Computed values

HfCoGe2 in P4/nmm
functional: WC
V/N: 15.5 Å3/atom